Calculated properties

compound; space group; case; theory; remark; formation energy per atom [eV per atom]
MoAl; P4/nmm; -; vdW-DF-cx; doubtful: it includes the strain energy of another functional's geometry; -0.21
In3Ga5Se4S4; Pm; sheet, 1 layer; HSE06+D3(BJ); doubtful: it includes the strain energy of another functional's geometry; -0.62
CsLiTlBi; R3m, No. 160; -; PET-MAD-S 1.6 (machine-learned potential); -; -0.45
Ta5Nb3Co; Imm2; -; PET-OMat-S (machine-learned potential); -; -0.02
Rb4TeSSe4; Cm; -; MACE-MPA-0 (machine-learned potential); -; -0.80
Sr2CaLaTe4; P2/m; -; r2SCAN+SOC; -; -1.92
Y7Pt2Se2; Imm2; -; MACE-MPA-0 (machine-learned potential); -; -1.15
MgZn5STe2Se3; Pm, No. 6; -; DFT (PBEsol); -; -0.67
MnNi2Ga3; P4/mmm, No. 123; -; hybrid DFT (HSE06); doubtful: it includes the strain energy of another functional's geometry; -0.32
Pd3Te3Se; Cm, No. 8; -; SevenNet-0 (machine-learned potential); doubtful: it relaxed to a cell whose proportions differ from the given one's by over 8%; -0.37
Hf2CSi; P63/mmc; -; DFT (PBEsol); -; -0.86
Mg4Zn3HgF8; R-3m; -; PET-MAD-S 1.6 (machine-learned potential); -; -2.63
CuAl2Se3I; Cm, No. 8; -; DFT (r2SCAN); -; -0.83
YSc3Ge8; C222; -; r2SCAN+SOC; doubtful: it includes the strain energy of another functional's geometry; -0.40
Ag2HgGeS4; I-4, No. 82; -; DFT (r2SCAN); -; -0.30
InNbO4; C2/c, No. 15; -; hybrid DFT (HSE06); -; -2.31